{"compound": "reaction Ru(chd)(CO)3* → Ru(cyclo[CH2CHCHCHCHCH])(CO)3* + H* on Ru(10-15)", "system": "chd: 1,3-cyclohexadiene", "method": "harmonic transition-state theory on r2SCAN+rVV10//rev-vdW-DF2", "remark": "the same calculation in rev-vdW-DF2 missed its lab check on barriers; the barrier may be far too high, as the path may not begin at the reactant's lowest pose; it probably has a faster way to split", "log₁₀ of the forward rate constant k_f (s⁻¹) at 200 °C": 2.2, "log₁₀ of the forward rate constant k_f (s⁻¹) at 300 °C": 4.0, "log₁₀ of the forward rate constant k_f (s⁻¹) at 400 °C": 5.2}
{"compound": "surface reaction CH₃CHCH₂_ads → CH₂CHCH₂_ads + H_ads on single-crystal Ir(100)", "method": "harmonic transition-state theory on optB88-vdW//rev-vdW-DF2", "remark": "the same calculation in rev-vdW-DF2 missed its lab check on barriers", "log₁₀ of the forward rate constant k_f (s⁻¹) at 200 °C": 9.2, "log₁₀ of the forward rate constant k_f (s⁻¹) at 300 °C": 9.7, "log₁₀ of the forward rate constant k_f (s⁻¹) at 400 °C": 10.1, "log10 of the reverse rate constant in s⁻¹ at 300 °C, per site at unit coverages": 5.1, "log10 of the reaction probability per incident gas molecule at 300 °C": 0.0}
{"compound": "reaction Si₃H₈* → SiH₃SiH₂* + SiH₃* on Ni/Si-terminated NiSi(111) precovered with 8.6 CO per nm²", "system": "lateral cell area: 1.16 nm²", "method": "harmonic transition-state theory on optB88-vdW//rev-vdW-DF2", "remark": "the same calculation in rev-vdW-DF2 missed its lab check on clean surfaces' barriers; the surface itself rearranges; the barrier may be too high, as the path starts above the reactants' lowest state; the layer rearranges into a higher form than its reference, and a lower one may exist", "log₁₀ of the forward rate constant k_f (s⁻¹) at 200 °C": -25.0, "log₁₀ of the forward rate constant k_f (s⁻¹) at 300 °C": -18.7, "log₁₀ of the forward rate constant k_f (s⁻¹) at 400 °C": -14.2}
{"compound": "the reaction ScCp3* + H* → ScCp2* + CpH* on Al/Sc-terminated Al3Sc(111) precovered with 6.9 H per nm²", "system": "2.03 nm² cell", "method": "harmonic transition-state theory on optB88-vdW//rev-vdW-DF2", "remark": "the same calculation in rev-vdW-DF2 missed its lab check on clean surfaces' barriers; the surface itself rearranges; the search may have missed a lower arrangement of the layer; a lower path, on which other bonds change too, may exist; only an estimate, as no saddle converged; may be too fast, as any rise to the separated fragments isn't counted", "log₁₀(k_1/s⁻¹), forward step, per site with θ = 1 for each adsorbed reactant, T = 200 °C": -8.2, "log₁₀(k_1/s⁻¹), forward step, per site with θ = 1 for each adsorbed reactant, T = 300 °C": -4.3, "log₁₀(k_1/s⁻¹), forward step, per site with θ = 1 for each adsorbed reactant, T = 400 °C": -1.6}
{"compound": "reaction C2H4* → 2 CH2* on Al/Cu-terminated θ-CuAl2(101)", "method": "harmonic transition-state theory on RPBE//rev-vdW-DF2", "remark": "the saddle has no imaginary mode on a rigid slab", "log₁₀ of the forward rate constant k_f (s⁻¹) at 200 °C": 3.9, "log₁₀ of the forward rate constant k_f (s⁻¹) at 300 °C": 5.5, "log₁₀ of the forward rate constant k_f (s⁻¹) at 400 °C": 6.6, "log10 of the reverse rate constant in s⁻¹ at 300 °C, per site at unit coverages": 8.3, "log10 of the reaction probability per incident gas molecule at 300 °C": -12.0}
{"compound": "NH₃(ads) → NH₂(ads) + H(ads) on Rh(111) at a CO precoverage of 9.9 nm⁻²", "system": "lateral cell area: 1.01 nm²", "method": "harmonic transition-state theory on r2SCAN+rVV10//rev-vdW-DF2", "remark": "the same calculation in rev-vdW-DF2 missed its lab check on clean surfaces' barriers; the slab's lower magnetic state isn't used", "log₁₀ of the forward rate constant k_f (s⁻¹) at 200 °C": -6.2, "log₁₀ of the forward rate constant k_f (s⁻¹) at 300 °C": -2.7, "log₁₀ of the forward rate constant k_f (s⁻¹) at 400 °C": -0.3, "log10 of the reverse rate constant in s⁻¹ at 300 °C, per site at unit coverages": 5.2, "common logarithm of the reaction probability per surface collision from the gas phase at 300 °C, layer blocking not included": -4.7}
{"compound": "reaction HfH(cyclo[CCHCHCHCH])CpCl* → HfHCpCl* + cyclo[CCHCHCHCH]* on Hf/N-terminated HfN(100)", "method": "harmonic transition-state theory on optB88-vdW//rev-vdW-DF2", "remark": "the same calculation in rev-vdW-DF2 missed its lab check on barriers", "log₁₀ of the forward rate constant k_f (s⁻¹) at 200 °C": -3.5, "log₁₀ of the forward rate constant k_f (s⁻¹) at 300 °C": -0.6, "log₁₀ of the forward rate constant k_f (s⁻¹) at 400 °C": 1.4, "log10 of the reverse rate constant in s⁻¹ at 300 °C, per site at unit coverages": 4.1}
{"compound": "reaction ScCp2Cl* + SiCl3* → ScCp2* + SiCl4* on Sc/Si-terminated ScSi(010) (axes c < a < b)", "method": "harmonic transition-state theory on rev-vdW-DF2", "remark": "this method missed its lab check on barriers; the path's real top is probably higher; only an estimate, as no saddle converged; a reactant or product has no intact minimum", "log₁₀(k_1/s⁻¹), forward step, per site with θ = 1 for each adsorbed reactant, T = 200 °C": -5.2, "log₁₀(k_1/s⁻¹), forward step, per site with θ = 1 for each adsorbed reactant, T = 300 °C": -2.1, "log₁₀(k_1/s⁻¹), forward step, per site with θ = 1 for each adsorbed reactant, T = 400 °C": 0.0}
{"compound": "ligand-dissociation step Mo(cyclo[CCHCHCHCH])(CO)₂(NO)* ⟶ Mo(CO)₂(NO)* + cyclo[CCHCHCHCH]* at the Mo(321) surface", "method": "harmonic transition-state theory on rev-vdW-DF2", "remark": "this method missed its lab check on barriers; an adsorbate's ring lies on the surface, and has nearly left its metal", "log₁₀ of the forward rate constant k_f (s⁻¹) at 200 °C": -0.5, "log₁₀ of the forward rate constant k_f (s⁻¹) at 300 °C": 1.9, "log₁₀ of the forward rate constant k_f (s⁻¹) at 400 °C": 3.6}
{"compound": "reaction Hf(cyclo[C(CH2)CHCHCHCH])* → Hf* + cyclo[C(CH2)CHCHCHCH]* on Si-terminated HfSi(210) (axes b < c < a)", "method": "harmonic transition-state theory on r2SCAN+rVV10//rev-vdW-DF2", "remark": "the same calculation in rev-vdW-DF2 missed its lab check on barriers", "log₁₀ of the forward rate constant k_f (s⁻¹) at 200 °C": -20.4, "log₁₀ of the forward rate constant k_f (s⁻¹) at 300 °C": -14.5, "log₁₀ of the forward rate constant k_f (s⁻¹) at 400 °C": -10.4, "log10 of the reverse rate constant in s⁻¹ at 300 °C, per site at unit coverages": 4.5}
{"compound": "reaction Ru(Me-amd)2(CO)2* → Ru(Me-amd)2(CO)* + CO* on Al-terminated RuAl(100) precovered with 2.5 CH3 per nm²", "system": "1.61 nm² cell, Me-amd: N,N'-dimethylacetamidinate", "method": "harmonic transition-state theory on rev-vdW-DF2", "remark": "this method missed its lab check on clean surfaces' barriers; the barrier may be far too high, as the path may not begin at the reactant's lowest pose; the saddle has no imaginary mode on a rigid slab; DFT didn't follow the whole path; may be too fast, as any rise to the separated fragments isn't counted", "log₁₀ of the forward rate constant k_f (s⁻¹) at 200 °C": 0.4, "log₁₀ of the forward rate constant k_f (s⁻¹) at 300 °C": 2.6, "log₁₀ of the forward rate constant k_f (s⁻¹) at 400 °C": 4.1}
{"compound": "reaction AlH3(N(CH3)3)* → AlH2(N(CH3)3)* + H* on Al/Ni-terminated NiAl(110) precovered with 3.2 PF3 per nm²", "system": "lateral cell area: 0.94 nm²", "method": "harmonic transition-state theory on RPBE//rev-vdW-DF2", "remark": "may be too fast, as any rise to the separated fragments isn't counted", "log₁₀ of the forward rate constant k_f (s⁻¹) at 200 °C": 12.7, "log₁₀ of the forward rate constant k_f (s⁻¹) at 300 °C": 12.8, "log₁₀ of the forward rate constant k_f (s⁻¹) at 400 °C": 12.8, "common logarithm of the reaction probability per surface collision from the gas phase at 300 °C, layer blocking not included": -0.3}
{"compound": "elementary step *Ti(CH₃)Cl₃ → *Ti(CH₂)Cl₃ + *H on Si-terminated C54-TiSi₂(111) in the presence of 3.7 preadsorbed N(CH₃)₂ per nm²", "system": "lateral cell area: 1.36 nm²", "method": "harmonic transition-state theory on rev-vdW-DF2", "remark": "this method missed its lab check on clean surfaces' barriers; the barrier may be far too high, as the path may not begin at the reactant's lowest pose; may be too fast, as any rise to the separated fragments isn't counted", "log₁₀ of the forward rate constant k_f (s⁻¹) at 200 °C": -2.3, "log₁₀ of the forward rate constant k_f (s⁻¹) at 300 °C": 0.0, "log₁₀ of the forward rate constant k_f (s⁻¹) at 400 °C": 1.6, "common logarithm of the reaction probability per surface collision from the gas phase at 300 °C, layer blocking not included": -11.6}
{"compound": "reaction Ni(dmap)2* → Ni(CH3N(CH3)CH2C(CH3)O)(dmap)* + H* on Ni(111)", "system": "dmap: 1-dimethylamino-2-propoxide", "method": "harmonic transition-state theory on RPBE//rev-vdW-DF2", "remark": "the reactant is unbound in this method, so this means little", "log₁₀ of the forward rate constant k_f (s⁻¹) at 200 °C": 9.1, "log₁₀ of the forward rate constant k_f (s⁻¹) at 300 °C": 10.0, "log₁₀ of the forward rate constant k_f (s⁻¹) at 400 °C": 10.7}
{"compound": "decomposition of surface-bound CN into carbon and N adatoms on Pt(111)", "method": "harmonic transition-state theory on RPBE//rev-vdW-DF2", "remark": "the saddle has no imaginary mode on a rigid slab; a much lower path may exist", "log₁₀ of the forward rate constant k_f (s⁻¹) at 200 °C": -7.3, "log₁₀ of the forward rate constant k_f (s⁻¹) at 300 °C": -3.9, "log₁₀ of the forward rate constant k_f (s⁻¹) at 400 °C": -1.5, "log10 of the reverse rate constant in s⁻¹ at 300 °C, per site at unit coverages": -2.2}
{"compound": "reaction MoH2Cp2* → MoHCp2* + H* on Si-terminated tetragonal MoSi2(112) precovered with 4.8 I per nm²", "system": "lateral cell area: 1.65 nm²", "method": "harmonic transition-state theory on rev-vdW-DF2", "remark": "this method missed its lab check on clean surfaces' barriers; the surface itself rearranges; the layer rearranges into a higher form than its reference, and a lower one may exist; may be too fast, as any rise to the separated fragments isn't counted", "log₁₀ of the forward rate constant k_f (s⁻¹) at 200 °C": 7.4, "log₁₀ of the forward rate constant k_f (s⁻¹) at 300 °C": 8.3, "log₁₀ of the forward rate constant k_f (s⁻¹) at 400 °C": 9.0}